Simulation summary

slab model of the tetragonal HfO2 (101) surface (P42/nmc, free-standing, 6 cation layers), indices based on a 3.6 × 3.6 × 5.2 Å cell, 2 H2O uptake on each face, 2 Gd on the Hf sublattice with 1 O vacancy per 45 Å² cell, dopants in the innermost layers; one-shot HSE06 on r²SCAN+rVV10 orbitals and geometries (remark: not checked against measurements; the doped film is only metastable); energy to dissolve cubic bixbyite Gd2O3 in the host and precipitate monoclinic HfO2: -0.431 eV per Gd